Simulation summary

PBE0-D3(BJ)//ωB97X-D3(BJ) gives the gas-phase reaction MoOCl4 + SiF(OH)(OSiH3)2 → Mo(OSiF(OSiH3)2)(OH)Cl4 (second reactant: a molecular model of a silanol beside a fluoride; surface modeled: silica) (remark: not checked against measurements) a reaction enthalpy ΔHr (298 K) of 20.2 kJ/mol.

PW6B95-D3(BJ)//ωB97X-D3(BJ) predicts that the gas-phase protolysis Ru(C2H5)Cp(CO)2 + PH3 → Ru(PH2)Cp(CO)2 + C2H6 (remark: the same calculation in ωB97M-V missed its lab check on transition metals' reaction enthalpies) has a reaction enthalpy ΔHr (298 K) of -97.0 kJ/mol.

ωB97M-V//ωB97X-D3(BJ) gives the exchange reaction W(CH3)2F4(g) + Al(CH3)3(g) → W(CH3)3F3(g) + Al(CH3)2F(g) (remark: not checked against measurements) a reaction enthalpy ΔHr (298 K) of -50.2 kJ/mol, a Gibbs free energy change for the reaction at 100 °C and 1 bar of -52.0 kJ/mol, a Gibbs free energy change for the reaction at 200 °C and 1 bar of -52.9 kJ/mol, a Gibbs free energy change for the reaction at 300 °C and 1 bar of -53.8 kJ/mol and a Gibbs free energy change for the reaction at 400 °C and 1 bar of -54.8 kJ/mol.

PBE0-D3(BJ)//ωB97X-D3(BJ) predicts that the exchange reaction Al(CH3)2Cl(g) + BCl3(g) → Al(CH3)Cl2(g) + BCl2CH3(g) (remark: not checked against measurements) has a reaction enthalpy ΔHr (298 K) of -95.1 kJ/mol.

PW6B95-D3(BJ)//ωB97X-D3(BJ) predicts that the gas-phase protolysis TaClF4 + HCl → TaCl2F3 + HF (remark: the same calculation in ωB97M-V missed its lab check on transition metals' reaction enthalpies) has a reaction enthalpy ΔHr (298 K) of 28.0 kJ/mol.

PBE0-D3(BJ)//ωB97X-D3(BJ) gives the gas-phase protolysis MgCp2 + N2H4 → Mg(NH2NH)Cp + CpH a reaction enthalpy ΔHr (298 K) of 87.5 kJ/mol.

ωB97M-V//ωB97X-D3(BJ) predicts that the gas-phase protolysis Cu(dmap)2 + CH3OH → Cu(CH3O)(dmap) + Hdmap (Hdmap: 1-dimethylamino-2-propanol, dmap: 1-dimethylamino-2-propoxide) (remark: this method missed its lab check on transition metals' reaction enthalpies) has a reaction enthalpy ΔHr (298 K) of 92.0 kJ/mol, a Gibbs free energy change for the reaction at 100 °C and 1 bar of 72.3 kJ/mol, a Gibbs free energy change for the reaction at 200 °C and 1 bar of 67.3 kJ/mol, a Gibbs free energy change for the reaction at 300 °C and 1 bar of 62.4 kJ/mol and a Gibbs free energy change for the reaction at 400 °C and 1 bar of 57.6 kJ/mol.

CCSD(T)//ωB97X-D3(BJ) predicts that the bimolecular oxidative-addition reaction between RhCl(CO)(g) and HBr(g) producing RhHBrCl(CO)(g) (remark: the same calculation in ωB97M-V missed its lab check on transition metals' reaction enthalpies) has a reaction enthalpy ΔHr (298 K) of -126.6 kJ/mol.

CCSD(T)//ωB97X-D3(BJ) gives the gas-phase conversion of MoCl4 to Mo(PH2)Cl3 via protonolysis by PH3 with release of HCl (remark: the same calculation in ωB97M-V missed its lab check on transition metals' reaction enthalpies) a reaction enthalpy ΔHr (298 K) of 58.2 kJ/mol.

PBE0-D3(BJ)//ωB97X-D3(BJ) gives the gas-phase reaction Ru(cyclo[CHCHCHCHN])(EtCp) + Si(NH2)4 → Ru(cyclo[CHCHCHCHN])(NH2) + Si(NH2)3(cyclo[C(CH2CH3)CHCHCHCH]) (second reactant: a molecular model of an amino group; surface modeled: silicon nitride) (remark: not checked against measurements) a reaction enthalpy ΔHr (298 K) of 352.9 kJ/mol.

ωB97M-V//ωB97X-D3(BJ) predicts that the abstraction reaction NH2 + Ni(acac)2 → NH3 + Ni(CH3C(O)CHC(CH2)O)(acac) (gas phase) (acac: acetylacetonate) (remark: this method missed its lab check on transition metals' reaction enthalpies; a ground state's spin is unsure) has a reaction enthalpy ΔHr (298 K) of -53.2 kJ/mol, a Gibbs free energy change for the reaction at 100 °C and 1 bar of -52.4 kJ/mol, a Gibbs free energy change for the reaction at 200 °C and 1 bar of -52.4 kJ/mol, a Gibbs free energy change for the reaction at 300 °C and 1 bar of -52.5 kJ/mol and a Gibbs free energy change for the reaction at 400 °C and 1 bar of -52.7 kJ/mol.

PBE0-D3(BJ)//ωB97X-D3(BJ) gives the abstraction SiF4(g) + SiCl3(g) → SiF3(g) + SiCl3F(g) a reaction enthalpy ΔHr (298 K) of 39.6 kJ/mol.

CCSD(T)//ωB97X-D3(BJ) predicts that the exchange reaction ScH2Cl(g) + SiH4(g) → ScH3(g) + SiH3Cl(g) (remark: not checked against measurements) has a reaction enthalpy ΔHr (298 K) of 150.9 kJ/mol.

PW6B95-D3(BJ)//ωB97X-D3(BJ) gives the bimolecular oxidative-addition reaction between RhCl(CO)2(g) and SiHCl3(g) producing RhH(SiCl3)Cl(CO)2(g) (remark: the same calculation in ωB97M-V missed its lab check on transition metals' reaction enthalpies) a reaction enthalpy ΔHr (298 K) of -84.0 kJ/mol.

r²SCAN-D4//ωB97X-D3(BJ) gives the gas-phase conversion of Ta(CH3O)3F2 to Ta(CH3O)4F via protonolysis by CH3OH with release of HF (remark: the same calculation in ωB97M-V missed its lab check on transition metals' reaction enthalpies) a reaction enthalpy ΔHr (298 K) of 33.1 kJ/mol.

PBE0-D3(BJ)//ωB97X-D3(BJ) gives the gas-phase reaction MoH2Cp2 + SiCl(OSiH3)3 → MoHCp2Cl + SiH(OSiH3)3 (second reactant: a molecular model of a chloride; surface modeled: silica) (remark: not checked against measurements) a reaction enthalpy ΔHr (298 K) of 44.8 kJ/mol.

r²SCAN-D4//ωB97X-D3(BJ) predicts that the gas-phase ligand exchange PtH2(MeCp)(CH3) + AlH3 → PtH3(MeCp) + AlH2(CH3) (remark: not checked against measurements) has a reaction enthalpy ΔHr (298 K) of -69.2 kJ/mol.

CCSD(T)//ωB97X-D3(BJ) gives the abstraction HfF4(g) + SiCl3(g) → HfF3(g) + SiCl3F(g) (remark: the same calculation in ωB97M-V missed its lab check on transition metals' reaction enthalpies; strong spin-orbit coupling is left out) a reaction enthalpy ΔHr (298 K) of 17.0 kJ/mol.

CCSD(T)//ωB97X-D3(BJ) gives the gas-phase conversion of GaF3 to Ga(CH3CH2O)F2 via protonolysis by CH3CH2OH with release of HF a reaction enthalpy ΔHr (298 K) of 9.4 kJ/mol.

optB88-vdW//PBE0-D3(BJ) predicts that the gas-phase reaction CH2CCHNH2 → CHCCHNH2 + H (remark: not checked against measurements) has a heat of reaction, ΔH, at 298 K of 351.5 kJ/mol.

r²SCAN-D4//ωB97X-D3(BJ) predicts that the gas-phase oxidative addition RhCl3 + SiHCl3 → RhH(SiCl3)Cl3 (remark: the same calculation in ωB97M-V missed its lab check on transition metals' reaction enthalpies; a ground state's spin is unsure; a species has a lower, rearranged form; the bond is only partly broken in the product) has a reaction enthalpy ΔHr (298 K) of -76.3 kJ/mol.

PBE0-D3(BJ)//ωB97X-D3(BJ) gives the gas-phase abstraction Rh(Me-amd)(CO)2 + F → Rh(CH3NC(CH3)NCH2)(CO)2 + HF (Me-amd: N,N'-dimethylacetamidinate) (remark: the same calculation in ωB97M-V missed its lab check on transition metals' reaction enthalpies) a reaction enthalpy ΔHr (298 K) of -205.3 kJ/mol.

PBE0-D3(BJ)//ωB97X-D3(BJ) predicts that the gas-phase silylation reaction MoOCl3 + SiH2Cl2 → MoO(SiHCl2)Cl2 + HCl (remark: not checked against measurements) has a reaction enthalpy ΔHr (298 K) of 52.9 kJ/mol.

r²SCAN-D4//ωB97X-D3(BJ) predicts that the gas-phase abstraction Ti(CH3CH(CH3)O)4 + CH3 → Ti(CH3CH(CH2)O)(CH3CH(CH3)O)3 + CH4 (remark: the same calculation in ωB97M-V missed its lab check on transition metals' reaction enthalpies) has a reaction enthalpy ΔHr (298 K) of -11.7 kJ/mol.

CCSD(T)//ωB97X-D3(BJ) predicts that the gas-phase silylation reaction RuOF4 + SiHCl3 → RuO(SiCl3)F3 + HF (remark: not checked against measurements; a species has a lower, rearranged form) has a reaction enthalpy ΔHr (298 K) of -99.1 kJ/mol.

r²SCAN-D4//ωB97X-D3(BJ) gives the gas-phase reaction of Rh(hfac)(CO)2 with CH3OH giving Rh(CH3O)(CO)2 and hexafluoroacetylacetone (enol form) (Hhfac: hexafluoroacetylacetone (enol), hfac: hexafluoroacetylacetonate) (remark: the same calculation in ωB97M-V missed its lab check on transition metals' reaction enthalpies) a reaction enthalpy ΔHr (298 K) of 150.8 kJ/mol.

PBE0-D3(BJ)//ωB97X-D3(BJ) gives the bimolecular oxidative-addition reaction between RhCl3(g) and H2S(g) producing RhH(SH)Cl3(g) (remark: the same calculation in ωB97M-V missed its lab check on transition metals' reaction enthalpies; a ground state's spin is unsure; a species has a lower, rearranged form) a reaction enthalpy ΔHr (298 K) of -20.8 kJ/mol.

ωB97M-V//ωB97X-D3(BJ) predicts that the gas-phase reaction between SiCl(CH3)3 and atomic Br yielding SiCl(CH2)(CH3)2 and HBr by abstraction has a reaction enthalpy ΔHr (298 K) of 68.1 kJ/mol, a Gibbs free energy change for the reaction at 100 °C and 1 bar of 52.8 kJ/mol, a Gibbs free energy change for the reaction at 200 °C and 1 bar of 48.6 kJ/mol, a Gibbs free energy change for the reaction at 300 °C and 1 bar of 44.4 kJ/mol and a Gibbs free energy change for the reaction at 400 °C and 1 bar of 40.2 kJ/mol.

ωB97M-V//ωB97X-D3(BJ) predicts that the gas-phase ligand exchange NiCl2 + Si(CH3)3(N(CH3)2) → Ni(N(CH3)2)Cl + SiCl(CH3)3 (remark: not checked against measurements) has a reaction enthalpy ΔHr (298 K) of 4.9 kJ/mol, a Gibbs free energy change for the reaction at 100 °C and 1 bar of -0.1 kJ/mol, a Gibbs free energy change for the reaction at 200 °C and 1 bar of -1.9 kJ/mol, a Gibbs free energy change for the reaction at 300 °C and 1 bar of -3.8 kJ/mol and a Gibbs free energy change for the reaction at 400 °C and 1 bar of -5.7 kJ/mol.

CCSD(T)//ωB97X-D3(BJ) predicts that the protolysis MoOCl3 + HN(CH3)2 → MoO(N(CH3)2)Cl2 + HCl (gas phase) (remark: the same calculation in ωB97M-V missed its lab check on transition metals' reaction enthalpies) has a reaction enthalpy ΔHr (298 K) of -12.4 kJ/mol.

ωB97M-V//ωB97X-D3(BJ) predicts that the gas-phase ligand exchange Cu(dmap)2 + SiH2Cl2 → CuH(dmap) + SiHCl2OCH(CH2N(CH3)2)(CH3) (dmap: 1-dimethylamino-2-propoxide) (remark: not checked against measurements) has a reaction enthalpy ΔHr (298 K) of 11.7 kJ/mol, a Gibbs free energy change for the reaction at 100 °C and 1 bar of 4.7 kJ/mol, a Gibbs free energy change for the reaction at 200 °C and 1 bar of 2.5 kJ/mol, a Gibbs free energy change for the reaction at 300 °C and 1 bar of 0.1 kJ/mol and a Gibbs free energy change for the reaction at 400 °C and 1 bar of -2.3 kJ/mol.

r²SCAN-D4//ωB97X-D3(BJ) gives the gas-phase oxidative addition of CH3OH to Ir(Me-amd)(CO)2 to give IrH(Me-amd)(CH3O)(CO)2 (Me-amd: N,N'-dimethylacetamidinate) (remark: the same calculation in ωB97M-V missed its lab check on transition metals' reaction enthalpies; a species has a lower, rearranged form) a reaction enthalpy ΔHr (298 K) of -2.1 kJ/mol.